Calculated properties

We ran GGA-PBE on SrCaSn2O6 (space group #123) and found that its bulk elastic modulus is 146 GPa.